First-principles data

1. Sr4GaTaO8 (Cmmm): GW (G0W0 from r2SCAN) calculated energy band gap 5.95 eV
2. Rb2KPbF8 (P2/m): DFT-r2SCAN calculated energy band gap 2.20 eV
3. C3H11AlOSi (C2/c): DFT-HSE06 calculated energy band gap 6.61 eV
4. Ag2MnSbS4 (Pmn21): DFT-HSE06 calculated energy band gap 0.00 eV